Simulation summary

Q: What does r2SCAN give for Zr6Fe2Ga (Immm, No. 71)?
A: The density of states at the Fermi level is 0.88 per eV per atom.

Task: estimate the r2SCAN result for Ca2Zn3AlGe4 (P-4m2, No. 115).
Answer: reflectance trough wavelength 700 nm and reflectance at the dip 47 %

Task: estimate the r2SCAN result for Y4Al3Sn (Pmm2, No. 25).
Answer: density of states at the Fermi level 0.57 per eV per atom

Q: What does r2SCAN give for MgHf8 (I4/mmm, No. 139)?
A: The number of interstitial electrons per formula unit is 0.15.

Q: What does r2SCAN give for CoZnSn (Cmcm, No. 63)?
A: The per-atom electron population of the occupied Sn(5p) states is 3.1 and the E_F-referenced center of mass of the occupied Sn 5p partial DOS is -3.78 eV.

Task: estimate the r2SCAN result for Ta4SnGeC2 (P-6m2, No. 187).
Answer: plasma frequency ω_p 4.77 eV, rms band velocity at the Fermi level 6.33 ×10⁵ m/s, bulk resistivity × electron mean free path 15.7 ×10⁻¹⁶ Ω m², minimum plasma frequency 3.81 eV, largest principal plasma frequency 5.19 eV and ρ_0λ along the best axis 13.3 ×10⁻¹⁶ Ω m²

Task: estimate the r2SCAN result for CaCu3O(PO4)3 (P2_1/m, No. 11).
Answer: per-atom electron population of the occupied Cu(3d) states 8.9, copper 3d band centre (filled states only, valence band top at zero) -3.51 eV, per-atom electron population of the occupied P(3p) states 1.0, phosphorus 3p band centre (filled states only, valence band top at zero) -5.49 eV, per-atom electron population of the occupied O(2p) states 5.0 and oxygen 2p band centre (filled states only, valence band top at zero) -3.33 eV

Q: What does r2SCAN give for RhPtZnGa (Pmmm, No. 47)?
A: The (ρλ)_max (worst transport axis) is 23.8 ×10⁻¹⁶ Ω m².

Q: What does r2SCAN give for HfPd2Pt5 (Fmmm, No. 69)?
A: The ε″ (interband, 0.5 eV) is 98, the ε″ (interband, 0.75 eV) is 70, the ε″ (interband, 1 eV) is 58, the ε″ (interband, 1.25 eV) is 50, the ε″ (interband, 1.5 eV) is 44 and the ε″ (interband, 2 eV) is 27.

Q: What does r2SCAN give for AgCuZrSe3 (P2_1/m, No. 11)?
A: The electron effective mass m_n* (density of states) is 0.93 m0, the N_c at room temperature is 2.3e+19 cm^-3, the gap to the next-higher conduction band is 0.18 eV, the valence-band hole effective mass is 0.46 m0, the m*_DOS,h is 0.88 m0 and the effective density of states at the valence band edge at room temperature is 2.1e+19 cm^-3.

Task: estimate the r2SCAN result for CrRu3 (Imm2, No. 44).
Answer: average atomic basin volume of chromium from Bader analysis 9.9 Å3 and average atomic basin volume of ruthenium from Bader analysis 14.5 Å3

Q: What does r2SCAN give for Sr2BiScO6 (Fm-3m, No. 225)?
A: The mean atomic volume is 14.0 Å³/atom.

Q: What does r2SCAN give for Ba6Sr2Ni (Fm-3m, No. 225)?
A: The computed band gap E_g is 0.00 eV.

Q: What does r²SCAN+U+rVV10 give for CsTiBr3 (C2/m, No. 12)?
A: The bulk modulus B is 18 GPa.

Task: estimate the r2SCAN result for Ca2ZrS4 (Pbam).
Answer: per-atom electron population of the occupied Zr(4d) states 2.5, per-atom electron population of the occupied S(3p) states 5.1 and sulfur 3p band centre (filled states only, valence band top at zero) -2.03 eV

Q: What does r2SCAN give for ScMnRu (Imma)?
A: The magnetic moment is 0.00 Bohr magnetons per atom.

Q: What does HSE06 give for Bi6RuO12 (P-1, No. 2)?
A: The electron effective mass is 1.10 m0.

Task: estimate the r2SCAN result for ScCu12 (I4/mmm, No. 139).
Answer: scandium 3d density of states at the Fermi energy per eV per scandium atom 1.05 and copper 3d density of states at the Fermi energy per eV per copper atom 0.11

Task: estimate the r²SCAN shifted to the HSE06 gap result for TbAlTeO6 (P312) (remark: 4f levels left out).
Answer: optical absorption edge at 1 μm⁻¹ (direct transitions only) 5.77 eV, computed absorption threshold measured from the band-gap energy 0.30 eV, optical absorption edge at 10 μm⁻¹ (direct transitions only) 6.10 eV, α at 589 nm (direct transitions only) 0.00 per μm and ideal solar cell efficiency for a 0.5 μm thick absorber with direct absorption only 0.0 %

Task: estimate the HSE06 result for TaRh9Sn2 (P4/mmm, No. 123).
Answer: computed band gap E_g 0.00 eV

Q: What does r2SCAN give for Zr3Ir2PdZnGa2 (Amm2, No. 38)?
A: The per-atom electron population of the occupied Zr(4d) states is 3.0, the E_F-referenced center of mass of the occupied Zr 4d partial DOS is -2.64 eV, the per-atom electron population of the occupied Ir(5d) states is 8.0, the E_F-referenced center of mass of the occupied Ir 5d partial DOS is -3.17 eV, the per-atom electron population of the occupied Pd(4d) states is 9.3 and the E_F-referenced center of mass of the occupied Pd 4d partial DOS is -3.71 eV.

Task: estimate the r²SCAN+U+rVV10 result for RbMgMoCl6 (P312, No. 149).
Answer: electron effective mass m_n* (density of states) 6.2 m0, N_c at room temperature 3.9e+20 cm^-3, energy difference from the first conduction band to the next with the same spin 0.03 eV, energy of the opposite-spin conduction band minimum above the CBM 0.37 eV, valence-band hole effective mass 9.0 m0 and m*_DOS,h 6.6 m0

Q: What does r²SCAN+rVV10 give for C3H11N6O3PS2 (P-1, No. 2)?
A: The electric field gradient V_zz at P is -4.84 ×10²¹ V/m² and the phosphorus electric field gradient (EFG) asymmetry parameter is 1.

Q: What does r2SCAN give for Sc4Rh2Ag (R-3m, No. 166)?
A: The bulk modulus B is 105 GPa.